Calculated properties

compound, space group, theory, result
trigonal Li2TcCl6, P-31c, r²SCAN, volume 21 Å³/atom
monoclinic Ba2Pt3O8, C2/m, r2SCAN+rVV10, net magnetic moment 0.0 μB/atom